Simulation summary

TiN(111)/orthorhombic Hf0.5Zr0.5O2/TiN(111) stack with 5.6 additional O atoms per nm², Ti atom (bonded to 7 O at 2.08 to 2.23 Å and 1 Zr at 2.62 Å; 3.1 Å from the defect's centre; 2.5 Å into the orthorhombic Hf0.5Zr0.5O2 from the electrode's outer plane that the polarization points towards) at Al on N's site (in the electrode's outer plane that the polarization points towards) in a stack by r²SCAN ΔSCF (remark: atoms' shifts narrowly missed their lab check; one small model of the interface; the oxide has a head-to-head domain wall; includes a wider rearrangement of the stack; atoms move off their sites) → Ti 2p core-level shift relative to the same atom in the defect-free structure -0.25 eV
anatase (TiO2), Ti vacancy (V_{Ti}), charge -4, atom: Ti with 6 O at 1.80 to 2.17 Å, 2.9 Å from the defect by PBEsol ΔSCF on r²SCAN geometries (remark: such values missed their lab check, which had only other elements) → Ti 2p XPS chemical shift relative to the defect-free host -0.70 eV
TiN(001)/a-HfO2/TiN(001) stack with 5.2 extra O atoms per nm², Ti atom (bonded to 5 N at 2.05 to 2.16 Å and 1 Cl at 2.43 Å; bonded to the added Cl; in the electrode's outer plane) at interstitial Cl (2.3 Å into the amorphous HfO2 from the electrode's outer plane) in a stack by LAK ΔSCF on r²SCAN geometries (remark: atoms' shifts narrowly missed their lab check; one small model of the interface; the stack has a lower, rebuilt form; includes a wider rearrangement of the stack) → Ti 2p core-level shift relative to the same atom in the defect-free structure -0.18 eV
monoclinic ZrO2(010) slab contacted on both sides by TiN(001), with a surplus of 5.5 O atoms nm⁻², Ti atom (bonded to 3 O at 1.88 to 2.54 Å and 4 N at 1.97 to 2.38 Å; 2.4 Å from the defect's centre; in the electrode's outer plane) at an N vacancy (in the electrode's outer plane) in a stack by PBEsol ΔSCF on r²SCAN geometries (remark: atoms' shifts narrowly missed their lab check; one small model of the interface; includes a wider rearrangement of the stack; atoms move off their sites) → Ti 2p core-level shift relative to the same atom in the defect-free structure -0.01 eV, initial-state component of the Ti 2p CLS vs. the same atom in the defect-free cell 0.26 eV, screening part of the defect-induced Ti 2p core-level shift (same atom, with vs. without the defect) -0.27 eV
Ti3AlC(001)/m-HfO2(001)/Ti3AlC(001) stack, Ti atom (bonded to 1 C at 2.13 Å, 1 O at 2.41 Å and 4 Al at 2.76 to 3.10 Å; bonded to the added O; in the electrode's outer plane) at interstitial O (2.1 Å into the monoclinic HfO2(001) from the electrode's outer plane) in a stack by LAK ΔSCF on r²SCAN geometries (remark: atoms' shifts narrowly missed their lab check; one small model of the interface; includes a wider rearrangement of the stack; the stack's own moments are left out) → Ti 2p core-level shift relative to the same atom in the defect-free structure -0.02 eV
pair of (001) TiN electrodes separated by amorphous HfO2 and amorphous SiO2 (stack enriched in O by 1.7 atoms/nm²), Ti atom (bonded to 6 N at 1.88 to 2.41 Å; bonded to the added N; 0.3 Å outside the electrode's outer plane against the amorphous HfO2) at interstitial N (2.1 Å into the amorphous HfO2 from the electrode's outer plane) in a stack by PBEsol ΔSCF on r²SCAN geometries (remark: atoms' shifts narrowly missed their lab check; one small model of the interface; includes a wider rearrangement of the stack) → Ti 2p core-level shift relative to the same atom in the defect-free structure 0.57 eV, initial-state component of the Ti 2p CLS vs. the same atom in the defect-free cell 0.21 eV, screening part of the defect-induced Ti 2p core-level shift (same atom, with vs. without the defect) 0.36 eV
monoclinic HfO2 in P21/c, complex of a Ti-on-Hf substitution and interstitial O (Ti_{Hf}–O_{i}), charge 0, on the O site with 3 Hf at 2.04 to 2.14 Å, atom: Ti with 7 O at 1.89 to 2.38 Å, part of the defect by HSE06 ΔSCF on r²SCAN geometries (remark: such values missed their lab check, which had only other elements) → Ti 2p XPS chemical shift vs. Ti on the Hf site (q = 0) -0.01 eV
beta-Si3N4, complex of a Ti-on-Si substitution and a H interstitial defect (Ti_{Si}–H_{i}), charge -1, atom: Ti with 1 H at 1.73 Å and 4 N at 1.91 to 1.99 Å, part of the defect by PBEsol ΔSCF on r²SCAN geometries (remark: such values missed their lab check, which had only other elements) → Ti 2p XPS chemical shift vs. Ti on the Si site (q = 0) -1.03 eV
amorphous Al2O3 between TiN(001) electrodes with 5.2 more O per nm², Ti atom (bonded to 6 O at 1.89 to 2.21 Å and 1 N at 2.16 Å; bonded to the added O; 2.0 Å into the amorphous Al2O3 from the electrode's outer plane) at interstitial O (2.1 Å into the amorphous Al2O3 from the electrode's outer plane) in a stack by PBEsol ΔSCF on r²SCAN geometries (remark: atoms' shifts narrowly missed their lab check; one small model of the interface; the stack has a lower, rebuilt form; includes a wider rearrangement of the stack; atoms move off their sites; a final state screened by an electron from the metal, up to 1 eV under the poorly screened one) → Ti 2p core-level shift relative to the same atom in the defect-free structure 0.51 eV, initial-state component of the Ti 2p CLS vs. the same atom in the defect-free cell 0.97 eV, screening part of the defect-induced Ti 2p core-level shift (same atom, with vs. without the defect) -0.46 eV